We ran DFT-HSE06 on Cr on Hf's site in HfO2 in Pca21 and found that its minimum Cr–O interatomic distance in charge state +2 is 1.59 Å, its magnitude of the Cr displacement from its lattice site for defect charge +2 is 0.24 Å, its minimum Cr–O interatomic distance in charge state +1 is 1.60 Å, its magnitude of the Cr displacement from its lattice site for defect charge +1 is 0.30 Å, its minimum Cr–O interatomic distance in charge state 0 is 1.80 Å and its magnitude of the Cr displacement from its lattice site for defect charge 0 is 0.24 Å.